* breaking of the Si-Ge bond in a cluster model of SiGe, SiH2F-GeH3, on reaction with HF in the aqueous phase, 3 additional explicit H₂O, etchant at 1 mol L⁻¹, associative reaction path: ωB97M-V/SMD//B3LYP-D4 (remark: this method missed its lab check; ωB97M-V's barriers for Ge and SiGe are far above those from measured etch rates) gas-phase electronic part of the Gibbs energy barrier at 25 °C 85.0 kJ/mol, continuum solvation part of the Gibbs energy barrier at 25 °C -63.4 kJ/mol, zero-point part of the Gibbs energy barrier at 25 °C 3.5 kJ/mol, thermal enthalpy part of the Gibbs energy barrier at 25 °C 2.2 kJ/mol, entropic (-TΔS) part of the Gibbs energy barrier at 25 °C 42.7 kJ/mol
* reaction Ir(cyclo[C(CHCH3)CHCHCHCH])* → Ir* + cyclo[C(CHCH3)CHCHCHCH]* on Si-terminated IrSi(011) (axes b < a < c): harmonic transition-state theory on RPBE//rev-vdW-DF2 (remark: the saddle is mainly another motion than the bond's breaking) log10 of the forward rate constant in s⁻¹ (200 °C) -6.9, log10 of the forward rate constant in s⁻¹ (300 °C) -3.4, log10 of the forward rate constant in s⁻¹ (400 °C) -1.0, log10 of the backward rate constant in s⁻¹ (300 °C, per site at unit coverages) 11.8
* (110) face of alpha-PdCl2, reaction Pd* + TMEDA(g) → Pd(TMEDA)* (TMEDA = tetramethylethylenediamine) at a top Pd atom (originally bonded to 4 Cl), 1.55 nm^2 surface supercell: r2SCAN+rVV10 (remark: not checked against measurements) reaction energy of the ligand's uptake -1.53 eV
* Σ21 (4-21)[11-2] symmetric tilt grain boundary in fluorite CoSi2: r2SCAN (remark: may include another fault beside the boundary; a lower structure may exist; may depend on the cell's size) radius of the largest interstitial hole, to the nearest nucleus 2.38 Å
* strontium copper silicide SrCu2Si2 in I4/mmm, tetragonal, DFT-r2SCAN optimised crystal structure: r2SCAN mean Fermi velocity 8.64 ×10⁵ m/s
* surface reaction SiH2F2_ads → SiHF2_ads + H_ads on NiSi(010) terminated by both Ni and Si atoms (axis convention b < a < c): RPBE//rev-vdW-DF2 activation barrier from the adsorbed reactant 0.18 eV, energy of the transition state relative to the gas-phase reactant -0.03 eV
* Y-substituted polar orthorhombic ZrO2 with Y on 6.25% of cation sites and 1.56% of the O sites vacant to compensate it, lattice-matched to the polar phase's (111) plane under -2% biaxial strain, own minimum-energy orientation, cation disorder from a single Zr30Y2O63 SQS: HSE06 on r2SCAN+rVV10 geometries (remark: not checked against measurements) highest filled level relative to the polar Pca21 film's (aligned at the anions) 0.00 eV, lowest empty level relative to the polar Pca21 film's (aligned at the anions) -0.01 eV
* near-interface V_O, SiO2 on Si-strained Si0.5Ge0.5(001), 2.1 Å from interface 2 in a-SiO2, coordinated by 2 Si: HISS (remark: one site in one model; shallow levels aren't counted) stable charge across the gap of Si0.5Ge0.5 0.00 e
* H-covered Si(001)-2×1, reaction Si3H8(g) + H* → Si2H5* + SiH4(g) (exchange with a surface group; the molecule's Si atom gives one of its own H atoms to the leaving group, and takes the surface's) at a surface Si atom, 2.36 nm² cell: transition-state theory on RPBE//r2SCAN+rVV10 (remark: not checked against measurements) log10 of the rate of crossing the barrier in s⁻¹ (from the gas at 1 Torr, per free site, 400 °C) -15.4, log10 of the rate of crossing the barrier in s⁻¹ (from the gas at 1 Torr, per free site, 600 °C) -11.5, log10 of the rate of crossing the barrier in s⁻¹ (from the gas at 1 Torr, per free site, 800 °C) -9.1, log10 of the rate of crossing the barrier in s⁻¹ (from the gas at 1 Torr, per free site, 1000 °C) -7.4
* CoAl in Pm-3m, S trapped at a vacancy of Co: r2SCAN (remark: not checked against measurements; run without spin, though r2SCAN would give the crystal moments; the small cell strains the interstitial, raising its energy) log10 of the vacancies per host atom needed to trap half of the S (100 °C) -49.7, log10 of the vacancies per host atom needed to trap half of the S (400 °C) -27.7, log10 of the vacancies per host atom needed to trap half of the S (800 °C) -17.5
* the reaction MoO2(acac)2* + H* → MoO2(acac)* + Hacac* on Mo(110), Hacac: acetylacetone (enol), acac: acetylacetonate: r2SCAN+rVV10//rev-vdW-DF2 (remark: this method puts whole depositions too far uphill) reaction energy (each species adsorbed separately) -0.42 eV
* gaseous NFCl2⁻, doublet, in loosely held pieces, anion of: dichlorofluoroamine: ωB97X-D3(BJ) Hirshfeld charge on the N atom -0.05 e, Hirshfeld charge on the F atom -0.09 e, least positive Hirshfeld charge on one Cl atom -0.80 e, most positive Hirshfeld charge on one Cl atom -0.06 e, Hirshfeld spin population on the N atom 0.69, Hirshfeld spin population on the F atom 0.09
* (2,4-dimethylpentadienyl)(ethylcyclopentadienyl)ruthenium adsorbed on amorphous SiO2 with 4.1 OH per nm², molecular adsorbate, areal density 0.69 nm⁻²: r2SCAN+rVV10 (remark: one small patch, and a learned potential made the glass; the surface is metastable, as it has a lower form) net Bader charge on the adsorbate 0.11 e, vacuum level shift on adsorption -0.44 eV
* gas-phase reaction Zr(NiPr2)4 → Zr(NiPr2)3 + NiPr2: a collision-limit estimate on PBE0-D3(BJ) (remark: not checked against measurements; the functionals disagree widely) log10 of an upper bound on the high-pressure rate constant in s⁻¹ (200 °C) -13.0, log10 of an upper bound on the high-pressure rate constant in s⁻¹ (300 °C) -6.9, log10 of an upper bound on the high-pressure rate constant in s⁻¹ (400 °C) -2.7
* gas-phase reaction BMe2(iPr) → BMe2 + iPr: a collision-limit estimate on CCSD(T)//PBE0-D3(BJ) (remark: not checked against measurements) log10 of an upper bound on the high-pressure rate constant in s⁻¹ (200 °C) -24.4, log10 of an upper bound on the high-pressure rate constant in s⁻¹ (300 °C) -16.7, log10 of an upper bound on the high-pressure rate constant in s⁻¹ (400 °C) -11.2
* Br adatom on a bare Ir(111) slab, coverage of 0.98 × 10¹⁴ cm⁻²: RPBE shortest bond from adsorbate Br to surface Ir 2.64 Å